Computed values

Within r²SCAN, diffusion of the interstitial C along the coincidence interface of Si-terminated CoSi2(111) with N-terminated WC-type TaN(0001) (matched at 7:12 surface cells, rotated by 10.9°, TaN strained by -2.2% and -2.2%) (remark: this method missed its lab check; an idealized interface; the defect's lowest form includes an antisite, and might come apart; some host atoms leave their sites in the lowest form; a lower structure may exist; the clean interface may be only metastable) is found to have a ΔE_seg (reference: same defect in bulk CoSi₂, negative = segregation favored) of -2.45 eV.